Calculated properties

1. SiCl₄ on anatase TiO₂(101) with a fluorinated surface of 5.2 terminal F and 5.2 bridging F per nm², molecular adsorption, coverage 0.86 nm⁻²: ωB97M-V//r²SCAN+rVV10 (remark: not checked against measurements) adsorption energy (negative if bound) -0.37 eV
2. interstitial Ni atom in amorphous hydrogenated silicon nitride, a-SiN:H, containing 20 at.% H, charge state 0, averaged over the lowest-energy site in each cell: r2SCAN (remark: not checked against measurements; the glass is a bond-switching model; the glass settled further in some cells) insertion energy relative to bulk Ni 1.24 eV, solution energy relative to a free Ni atom -3.36 eV
3. cubic diamond (C), Ti at an interstitial site, μ_i = μ_i(pure element) for every species: r²SCAN with HSE06 band edges (remark: a lower state may be missing; not converged with the cell's size; not checked against measurements) energy of defect formation with the Fermi level at the gap centre 17.10 eV, preferred defect charge q with the electron chemical potential at mid-gap 0.00 e
4. a (001) superlattice of rutile TiO2 and GeO2, 3 and 3 cation planes in turn, stress-free, space group Amm2, the ideal rutile cell's axes a ≤ b, single domain at 0 K and fixed strain: r²SCAN+rVV10 with PBEsol's Born charges and ε∞ (remark: this method missed its lab check; the cell is polar, so this may be a frozen ferroelectric's response; undoped rutile TiO2 comes out much too soft) average static permittivity ⟨ε_s⟩ 41.2, static dielectric constant perpendicular to the layers 25.4, static κ along the a axis 49.1, static κ along the b axis 49.1, c-axis static dielectric constant 25.4